DFT results

Task: estimate the r2SCAN+D4 result for rhombohedral tetraphosphorus nonaoxide (P4O9) (R3m, No. 160).
Answer: mean atomic volume 24 Å³/atom

Q: What does GGA-PBE give for tetragonal ordered Hf0.5Zr0.5O2 (I41/a, No. 88)?
A: The mean atomic volume is 11 Å³/atom.